DFT results

r2SCAN ΔSCF on r2SCAN+rVV10 geometries gives a surface Mg atom (bonded to 4 O, and to 2 F of the adsorbate; 0.2 Å above the adsorbate-free surface's top heavy atom) beside reacted CF2 (split into CO (with O from the slab, on Mg) and 2 × F (on Mg)) on bare MgO(100) (coverage 0.71 per nm²) (remark: its lab check passed, but had no case like this; its calibration, in a metal, may not carry over; other products may be lower) a BE(Mg 2p3/2) relative to E_vac of the surface prior to adsorption (single-line experimental calibration) of 53.61 eV.